At the rev-vdW-DF2 level, SiClOC(CH3)(CHC(CH3)(O))* on Si-terminated PtSi(011) (b < a < c setting) shows a nearest surface Si distance from adsorbate O of 1.67 angstrom, a nearest surface Si distance from adsorbate C of 1.97 angstrom, a shortest Si(adsorbate)–Si(surface) bond length of 2.31 angstrom, a nearest surface Pt distance from adsorbate Si of 2.41 angstrom, a longest intra-adsorbate C-C bond length of 1.52 angstrom and a largest C-O bond length inside the adsorbate of 1.46 angstrom.
At the a collision-limit estimate on r2SCAN-D4//PBE0-D3(BJ) level, the gas-phase reaction GeH3(OMe) → GeH3 + OMe (remark: not checked against measurements) shows a log₁₀ of the upper-bound high-pressure-limit rate coefficient in s⁻¹ at 200 °C of -18.8, a log₁₀ of the upper-bound high-pressure-limit rate coefficient in s⁻¹ at 300 °C of -12.4 and a log₁₀ of the upper-bound high-pressure-limit rate coefficient in s⁻¹ at 400 °C of -7.9.